Calculations on the removal of one surface atom as AsCl3(g) on In0.5Ga0.5As (110) surface, bare before adsorption, with 8.2 × 10¹⁴ Cl atoms/cm² adsorbed (cell area 1.46 nm²) with r2SCAN+rVV10 (remark: not checked against measurements; a rebuilt layer, which a real surface needn't reach; an upper bound; the alloy is an ordered stand-in) yield a removal energy at the easiest site found, with any ligands taken from the surface of 3.31 eV.
With r2SCAN+rVV10, we obtain for the removal of one surface atom as NO(g) on ZrN (100) surface, bare before adsorption, with 2.4 × 10¹⁴ O atoms/cm² adsorbed (cell area 0.84 nm²) (remark: not checked against measurements; a rebuilt layer, which a real surface needn't reach; an upper bound) a removal energy at the easiest site found, with any ligands taken from the surface of 6.47 eV.